Calculated properties

When oxygen vacancy near the a-Al2O3/a-InGa3Zn2O8 interface (0.4 Å into the amorphous Al2O3 from interface 2, total charge +2, reaction: H in the O vacancy + H on a nearby anion → the vacancy + H2) is calculated with HISS (remark: one path at one site in one model; the H2 is bound to the site; an end point may not be fully relaxed; more than one step, with one saddle converged; the path dips below its start; the reactants have a lower arrangement; not checked against measurements), the forward barrier is 0.56 eV.